Calculated properties

La1 Lu1 S3 (space group Cmcm, no. 63) | MACE-MPA-0 (machine-learned potential) | ΔHf: -2.17 eV/atom
Ir1 Ta1 (space group I41/amd, no. 141) | PBEsol | ΔHf: -0.51 eV/atom
ScTiS (space group P4/nmm) | WC (remark: doubtful: it includes the strain energy of another functional's geometry) | ΔHf: -1.30 eV/atom
Ca2 Ge1 Ru4 Si3 Sr2 (space group I4mm, no. 107) | TPSS (remark: doubtful: it includes the strain energy of another functional's geometry) | ΔHf: -0.57 eV/atom
Cu1 In1 La1 (space group P63/mmc, no. 194) | PBEsol | ΔHf: -0.32 eV/atom
C3 Hf2 Ta1 (space group I4/mmm, no. 139) | HSE06 | ΔHf: -0.98 eV/atom
Cd2 Hg2 S2 Se1 Te1 (space group Pm, no. 6) | PBEsol | ΔHf: -0.36 eV/atom
RbCuS (space group I4/mmm) | r2SCAN | ΔHf: -0.84 eV/atom
Nb2 P3 Ta1 (space group I41md, no. 109) | HSE06 | ΔHf: -1.16 eV/atom
Mg4 Ni1 Sc4 Zn1 (space group Cmmm, no. 65) | LDA | ΔHf: -0.18 eV/atom
Ge2 Mg1 Pd1 Y1 (space group I-4m2, no. 119) | r2SCAN | ΔHf: -0.77 eV/atom
ordered Ba0.5Sr0.5Mg2 (space group F-43m, no. 216) | PBEsol | ΔHf: -0.10 eV/atom
CaSnAs2O8 (space group C2/m) | MACE-MPA-0 (machine-learned potential) | ΔHf: -1.87 eV/atom
Al3 Cu4 Rh1 (space group P3m1, no. 156) | MACE-MPA-0 (machine-learned potential) | ΔHf: -0.13 eV/atom
Ga1 Ni1 Pd1 Ti1 (space group F-43m, no. 216) | HSE06 (remark: doubtful: it includes the strain energy of another functional's geometry) | ΔHf: -0.65 eV/atom
ordered In0.2Ga0.8N (space group I-4m2, no. 119) | r2SCAN | ΔHf: -0.50 eV/atom